r²SCAN with HSE06 band edges predicts that the Va_O defect in orthorhombic BaSi6ON8 in Imm2, #44 (defect formation energy minimized over growth conditions) (remark: further charges may be stable) has an E_form (EF at midgap) of 0.53 eV.
r²SCAN gives a (101)-oriented orthorhombic Ba2IrO5 surface in Pnma, #62 (outermost layer 2 O, subsurface Ba) an outward relaxation of surface O atoms relative to the slab center of -0.06 Å.
r²SCAN+rVV10 gives a (111)-oriented monoclinic SrCa2SnTe4 surface in P2/m, #10 (outermost layer SrCa2SnTe4, subsurface SrCa2SnTe4, from the bulk band edges) an ionization potential (IP) of 4.53 eV.
r²SCAN+rVV10 with HSE06 band edges predicts that the Zr_Sc defect in rhombohedral Sc3In3ZrSe8 in R-3m, #166 has an unpaired electron number in the q = 0 state of 1.
HSE06 predicts that a (01-12)-oriented rhombohedral CaIn2HfO6 surface in R3, #146 (outermost layer O, subsurface O and 2 In, from the bulk band edges) has an ionization potential (IP) of 7.18 eV.
r²SCAN with HSE06 band edges predicts that Ca on Ge's site in CaGe2O5 in P-1 (site 1a at 0 0 0) has an unpaired electron number in the q = -1 state of 1 and an unpaired electron number in the q = -2 state of 0.00.
r²SCAN with HSE06 band edges predicts that the Mg_Al defect in tetragonal aluminum tantalate (AlTaO4) in I41md, #109 (defect formation energy minimized over growth conditions) (remark: further charges may be stable) has an E_form (EF at midgap) of 0.30 eV.
r²SCAN gives the (100) surface of Zr4CuP in P4/mcc (ending in half a plane of Cu over Zr) a γ_surf of 1.97 J m⁻².
r²SCAN+rVV10 with HSE06 band edges predicts that Cl on O's site in Te2O3F2 in P-1 (site 2i at 0.01 0.87 0.7, in the growth that favours it most) (remark: further charges may be stable) has an E_form (EF at midgap) of 1.17 eV.
DD-RSH-CAM gives the Va_O defect in orthorhombic lithium orthogermanate (Li4GeO4) in Cmcm, #63 (frac. coords [0, 0.2, 0.51], Wyckoff symbol 8f) (remark: further charges may be stable) a (2+/+) CTL above the VBM of 3.89 eV, a (2+/+) CTL below the CBM of 4.76 eV, a (+/0) CTL above the VBM of 4.38 eV and a (+/0) CTL below the CBM of 4.27 eV.
r²SCAN gives silver dissolved at low concentration in tetragonal Ta3B2 in P4/mbm, #127 (remark: it replaces Ta) a solution enthalpy at the solid solubility limit of 2.31 eV and a volume change ΔV of -0.7 Å³ per solute atom.
r²SCAN with HSE06 band edges gives the Ti_Ta defect in monoclinic rubidium tantalate (4h site at (0, 0.19, 0.5)) an emission FWHM at 300 K for electron capture in charge state 0 of 0.78 eV.
r²SCAN+rVV10 predicts that the neutral Va_Sr defect in cubic Sr3Sn5S12 in Ia-3d, #230 (strontium-rich environment) has an E_f of 5.89 eV.
r²SCAN+rVV10 predicts that monoclinic PbTcO4Br in C2/m, #12 has a formation energy of -1.41 eV atom⁻¹.
r²SCAN gives the (101) surface of In in I4/mmm (ending in In over In) an average surface stress (fxx + fyy)/2 (positive in tension) of 1.1 N/m.
r²SCAN with HSE06 band edges predicts that the Sb_Ga defect in cubic ordered GaSb0.125As0.875 in F-43m, #216 (16e site at (0.62, 0.62, 0.62), most favorable growth conditions for the defect) (remark: further charges may be stable) has an E_form (EF at midgap) of 1.79 eV.